Calculated properties

## Rh8W, (110)-oriented film, about 11 Å thick ({100} on the underlying cubic axes), with Pd for the outermost Rh
DFT-PBEsol results
mean distance to the closest neighbouring atom: 2.636 Å
distance between the outermost atomic planes: 9.545 Å
nearest-neighbor distance between a substituted site and the rest of the film: 2.673 Å

## HfBaAs2 in P63/mmc, no. 194, neutral missing barium atom (v_Ba), 32-atom cell
DFT-PBEsol results
density of states within about 0.4 eV of the Fermi energy: 0.278 states/eV per atom

## GaS in R-3m, Rh substituting for Ga, 1 in 14
rSCAN results
total magnetization of the cell: 2 μB
maximum local spin moment: 1.157 μB

## Zn2Ag2Ca3P4 in P-3m1, no. 164, calcium-site lanthanum (La_Ca) (next to 3 Ag, 6 P and 3 Zn), 1 in 9
DFT-r2SCAN results
energy of substitution: -0.10 eV

## HgCd3S4 in Pmn21, no. 31, (010) face, 14.3 Å film
DFT-r2SCAN results
E_vac − E_VBM: 6.14 eV

## MnFe2Al in I4/mmm, Ag substituting for Mn, 1 in 8
DFT-PBEsol results
remark: doubtful: the moment doesn't fit the electron count, so bands are partly filled on this k-mesh
total magnetization of the cell: 2.872 μB
maximum local spin moment: 2.222 μB

## Nb4Pb2Sr3O15 in P3m1, no. 156
DFT-r2SCAN results
reciprocal of the direction-averaged inverse hole effective mass: 1.648 m_e

## CoBiAsO5 in P-1
DFT-r2SCAN results
maximum local spin moment: 2.629 μB

## Ga2Si2O7 in P21/c, no. 14, (010) face, 4.7 Å film
DFT-PBEsol results
electron affinity χ: 5.03 eV

## KHO in P21/c, Na substituting for K, 1 in 24
DFT-HSE06 results
length of lattice vector b: 3.950 Å
⟨d_NN⟩ (dopant site, 9-fold coordination): 2.699 Å

## Al2Te3 in R-3
DFT-PBEsol results
bulk elastic modulus: 40 GPa

## BiSbSe2Te in P21/m, no. 11, isolated sheet, 2 layers
DFT (LDA) results
energy of cleavage: 0.29 J m-2